First-principles data

With HISS, we obtain for ordered In0.2Ga0.8P [No. 160] (+2% uniaxial deformation along [0001]) a computed direct band gap of 2.273 eV. With r²SCAN, we obtain for CaWSe4 [No. 88] a formation enthalpy of -0.8 eV per atom. With r²SCAN, we obtain for CuHg2GaSe4 [I-42m] (remark: without LO-TO splitting) a highest optical phonon frequency at Γ of 224 cm-1. Calculations on TeSe2 [No. 5] (+0.8% uniaxial deformation along [010]) with r2SCAN+D3(BJ) (remark: without LO-TO splitting) yield a highest optical phonon frequency at Γ of 198 cm-1. With GGA-PBEsol, we obtain for Cs2AgCl7 [No. 139] (+0.8% uniaxial deformation along [001]) (remark: without LO-TO splitting) a highest optical phonon frequency at Γ of 353 cm-1. With r²SCAN, we obtain for ordered CdS0.2Te0.8 [No. 119] a bulk modulus B of 44 GPa. With optB86b-vdW, we obtain for Rb2CaThSe4 [No. 10] a formation enthalpy of -1.7 eV per atom. Calculations on BaCuAs [No. 194] with PET-OMAD-S (machine-learned potential) (remark: without LO-TO splitting) yield a highest optical phonon frequency at Γ of 183 cm-1. With r2SCAN+D3(BJ), we obtain for MoSTe [No. 160] (+2% (0001) biaxial strain) an a of 3.417 Å, a length of lattice vector c of 19.27 Å, a density ρ of 6.534 g cm⁻³, a ⟨d_NN⟩ of 2.534 Å, a minimum first-shell coordination distance d_min of Mo of 2.442 Å and a maximum first-shell Mo–neighbour separation r_max of 2.718 Å. Calculations on ScZrZn6 [No. 187] with MACE-MPA-0 (machine-learned potential) yield a formation enthalpy of -0.3 eV per atom. With GGA-PBEsol, we obtain for Tl2SiCl6 [No. 225] a hole eff. mass (directional harmonic avg.) of 0.789 mₑ, a polycrystalline shear modulus in the Voigt-Reuss-Hill approximation of 9.85 GPa, a Young's modulus (Voigt–Reuss–Hill average) of 25.26 GPa, a single-crystal elastic constant C11 of 28.42 GPa and a single-crystal elastic constant C12 of 14.82 GPa. Calculations on ordered Mg0.25Cd0.5Zn0.25S [No. 160] with AM05+U yield a hole eff. mass (directional harmonic avg.) of 0.458 mₑ. Calculations on ZnSnAsSb [No. 160] with PET-OMat-S (machine-learned potential) (remark: without LO-TO splitting) yield a highest optical phonon frequency at Γ of 215 cm-1. Calculations on MgSnCl6 [R-3] with GGA-PBEsol yield a Debye temperature Θ_D from the average sound velocity of 278.8 K. Calculations on NaRbTe [No. 189] with PBEsol+D3 (remark: doubtful: it includes the strain energy of another functional's geometry) yield a formation enthalpy of -0.8 eV per atom. Calculations on ordered BaS0.25Se0.75 [No. 65] (+1.2% (100) biaxial strain) with r²SCAN yield a maximum first-shell Ba–neighbour separation r_max of 3.372 Å and a strain along the (100) plane normal of -0.845 %. Calculations on Au2CdSiSe2Te2 [No. 42] with GGA-PBEsol yield a formation enthalpy of -0.1 eV per atom. Calculations on ZnPbHg2SeTe3 [No. 25] with MACE-MPA-0 (machine-learned potential) yield a formation enthalpy of -0.3 eV per atom. Calculations on ZnCd3SSe2Te [Amm2] with Stillinger-Weber (force field) yield a cell volume per atom of 27 Å3/atom. With MACE-MPA-0 (machine-learned potential), we obtain for InGa2P2Sb [No. 8] a Debye temperature Θ_D from the average sound velocity of 266.7 K. With MACE-MPA-0 (machine-learned potential), we obtain for Na3SeO4H [No. 215] a polycrystalline longitudinal sound velocity of 4.230 km/s, a polycrystalline shear wave velocity of 1.824 km/s and a Debye temperature Θ_D from the average sound velocity of 249.5 K. Calculations on AgPtNiZn [No. 119] with HSE (remark: doubtful: it includes the strain energy of another functional's geometry) yield a formation enthalpy of -0.1 eV per atom. Calculations on CsCaCO3F [No. 187] (at the lattice parameters of CsPbCO3F) with DD-r2SCANH yield a computed direct band gap of 8.270 eV. With vdW-DF-cx, we obtain for HRhS2 [No. 31] ((010) biaxial strain, ε_∥ = +2%, ε_⊥ = 0) a ΔE vs. the undeformed cell of 7.147 meV/atom and a ⟨σ_∥⟩ (tension positive) of 3.707 GPa. With GGA-PBEsol, we obtain for SbTe3Se2 [No. 6] a density of electronic states g(E) within roughly 0.4 eV on either side of the Fermi level of 0.420 states/eV per atom and a maximum phonon frequency at Γ (simulation cell) of 162.2 cm-1. With MS-PBEl, we obtain for Ta2W2Ru [No. 2] a cell volume per atom of 16 Å3/atom. Calculations on ordered BiAl0.75Ga0.25O3 [No. 2] with GGA-PBEsol yield an effective mass of electrons of 0.51 mₑ. With r²SCAN, we obtain for Th2N2BrCl [P4mm] a static dielectric constant ε_0 of 22. Calculations on BaSrTe2 [R-3m] with RS-DDH yield a computed band-gap energy of 2.7 eV. Calculations on La6SbPSe4 [No. 12] with r²SCAN yield a density ρ of 6.106 g cm⁻³, a ⟨d_NN⟩ of 3.048 Å, an a of 22.60 Å, a b lattice parameter of 4.364 Å, a length of lattice vector c of 7.616 Å and a β (conventional cell) of 109.5 °. With GGA-PBEsol, we obtain for BaSrCdSb2 [No. 8] a cell volume per atom of 35 Å3/atom. Calculations on ordered NiGeS0.5Te1.5 [No. 160] with N12 yield a formation enthalpy of -0.1 eV per atom.